the reaction HCOOH* → CHOH* + O* on Mo(110) precovered with 6.2 O per nm², 1.12 nm² cell
functional: RPBE//rev-vdW-DF2
remark: the barrier may be too high, as the path starts above the reactants' lowest state
reverse activation barrier from the separately adsorbed products: 1.11 eV
ΔΔE_TS (covered − clean, each vs. gas phase): 0.46 eV